[PBEsol] Nb2V3Al in R-3m, point defect Mo_V, on 1 of 12 sublattice sites: density of states N(E) averaged over approximately EF ± 0.4 eV = 1.011 states/eV per atom
[HSE06] K2CuCoH6, (11-20) thin film, roughly 11 angstroms thick, using the ordered phase's crystallographic axes, outermost hydrogen atoms replaced by bromine: computed minimum direct band gap = 1.801 eV
[HSEsol] ordered MgSe0.5Te0.5 in P4/mmm, (110) surface plane, t_film = 8.6 Å: computed band gap Eg = 1.82 eV
[MGGAC] BaGa2Al4 in Cmmm (remark: doubtful): density of states N(E) averaged over approximately EF ± 0.2 eV = 0.288 states/eV per atom